We ran HSE06 on Ba₃NaMg₄ [P4/mmm] (at the lattice parameters of Ba₃SrMg₄) and found that its density of states within about 0.2 eV of the Fermi level is 0.684 states/eV per atom.
When Ru₇Pt [Fmm2] (uniaxially strained by +2% along [010], zero transverse strain) is calculated with PBEsol, the density of states within about 0.2 eV of the Fermi level is 0.899 states/eV per atom, the energy relative to the unstrained cell is 10.98 meV/atom and the uniaxial stress, positive in tension is 12.76 GPa.
We ran HSE06 on VAl₄ [I4/m] and found that its density of states within about 0.2 eV of the Fermi level is 0.366 states/eV per atom.
We ran LDA (VWN) on CrMn₂Pd [Fm3̄m] (remark: doubtful) and found that its density of states within about 0.2 eV of the Fermi level is 1.263 states/eV per atom, its mean Fermi velocity is 2.286 10⁵ m/s, its spin polarisation near the Fermi level is -15.38 % and its largest spin moment on one atom is 2.968 μB.
When Cd₃PbTe₄ [Pm3̄m] is calculated with TM, the density of states within about 0.2 eV of the Fermi level is 0.237 states/eV per atom.
When Ca₃Cd₄In₂ [C2/m] is calculated with mBEEF, the density of states within about 0.2 eV of the Fermi level is 0.392 states/eV per atom.
We ran r2SCAN on Ta₂Hf₅ [C2/m] and found that its density of states within about 0.2 eV of the Fermi level is 1.088 states/eV per atom.
When FeI₃ [P6₃/mcm] (at the lattice parameters of RuI₃) is calculated with vdW-DF-C09 (remark: doubtful), the density of states within about 0.2 eV of the Fermi level is 1.596 states/eV per atom.
We ran LDA on Nb₂AgO₆ [P1̄] (remark: doubtful: a missing or small moment may come from starting with too little spin, or none) and found that its density of states within about 0.2 eV of the Fermi level is 0.285 states/eV per atom.
We ran r²SCAN+rVV10 on MoNi₃ [R3̄m] (at the lattice parameters of MoPd₃) and found that its density of states within about 0.2 eV of the Fermi level is 1.308 states/eV per atom, its mean Fermi velocity is 3.040 10⁵ m/s, its spin polarisation near the Fermi level is -51.86 % and its largest spin moment on one atom is 0.899 μB.
We ran PBEsol+U on Zr₂OF₅ [Imm2] (at the lattice parameters of Ti₂OF₅) and found that its density of states within about 0.2 eV of the Fermi level is 0.666 states/eV per atom.
We ran PBEsol on ScNb₂Al₄ [I4/mmm] and found that its density of states within about 0.2 eV of the Fermi level is 0.476 states/eV per atom.
We ran r2SCAN on FeCoPd₆ [P4/mmm] (under 7.5 GPa pressure) and found that its density of states within about 0.2 eV of the Fermi level is 0.717 states/eV per atom, its spin polarisation near the Fermi level is -51.10 % and its largest spin moment on one atom is 3.451 μB.
We ran WC on TaMo₂ [Fd3̄m] (at the lattice parameters of TaCr₂) and found that its density of states within about 0.2 eV of the Fermi level is 1.172 states/eV per atom.
We ran r2SCAN on ordered Zn₀.₈Hg₀.₂O [I4/m] and found that its density of states within about 0.2 eV of the Fermi level is 0.072 states/eV per atom.
We ran MS2 on In₄NAs₃ [Pmm2] and found that its density of states within about 0.2 eV of the Fermi level is 0.038 states/eV per atom.